DFT results

Within PBEsol ΔSCF on HSE06 geometries, a Zr atom (bonded to 6 O at 2.06 to 2.21 Å and 1 F at 2.07 Å; bonded to the added F; 1.6 Å into the orthorhombic Hf0.5Zr0.5O2 from the interface) at an O vacancy with added F (charge +1; 0.7 Å into the orthorhombic Hf0.5Zr0.5O2 from the interface) in a stack of interface model of orthorhombic Hf<sub>0.5</sub>Zr<sub>0.5</sub>O<sub>2</sub>(100) on a-SiO<sub>2</sub> (remark: atoms' shifts narrowly missed their lab check; one small model of the interface; the alloy is an ordered stand-in) is found to have a Zr 3d core-level shift relative to the same atom in the defect-free structure of 0.73 eV, a contribution of initial-state effects to the zirconium 3d XPS shift compared with the same atom without the defect of 0.72 eV and a final-state component of the Zr 3d CLS vs. the same atom in the defect-free cell of 0.01 eV.
Within ωB97X-D3(BJ), the gas-phase silylation Ir(acac)(cod) + SiHCl3 → Ir(SiCl3)(cod) + Hacac (Hacac: acetylacetone (enol), acac: acetylacetonate, cod: 1,5-cyclooctadiene) (remark: an atom bridges the metal and another atom in the product) is found to have a r(Ir–Si) for the bond formed in the first product of 2.28 Å, a MBO(Ir–Si) for the new bond in the first product of 0.94 and a net atomic charge of Ir in the first product by Hirshfeld partitioning of 0.01 e.
Within harmonic transition-state theory on r2SCAN+rVV10//rev-vdW-DF2, cyclo[CH<sub>2</sub>CH<sub>2</sub>CH<sub>2</sub>CH<sub>2</sub>CH<sub>2</sub>CH<sub>2</sub>CHCH]* → cyclo[CH<sub>2</sub>CH<sub>2</sub>CH<sub>2</sub>CHCH<sub>2</sub>CH<sub>2</sub>CHCH]* + H* on Pt(111) (remark: the same calculation in rev-vdW-DF2 missed its lab check on barriers) is found to have a decadic logarithm of the forward rate coefficient in s⁻¹ at 200 °C of 4.9, a decadic logarithm of the forward rate coefficient in s⁻¹ at 300 °C of 6.1, a decadic logarithm of the forward rate coefficient in s⁻¹ at 400 °C of 7.0, a log10(k<sub>rev</sub>/s⁻¹) at 300 °C, per site at unit coverages of 3.8 and a log10 of the fraction of gas-phase collisions with the surface that lead to reaction at 300 °C of 0.0.
The tungsten-lanthanum pair (W<sub>Hf</sub>–La<sub>Hf</sub>) in m-HfO<sub>2</sub> (charge -2, spin 3/2, about C1 symmetry, nucleus: Hf with 7 O at 2.03 to 2.27 Å, 3.35 Å from the atom with the most spin) was studied in hybrid DFT (HSE06) (remark: hardly checked against measurements for such a metal; the isotropic part lacks core polarization), where its ¹⁷⁷Hf isotropic hyperfine parameter a<sub>iso</sub> equals 5.75 MHz and its ¹⁷⁷Hf anisotropic hyperfine parameter b (A∥ = a + 2b) equals -0.22 MHz.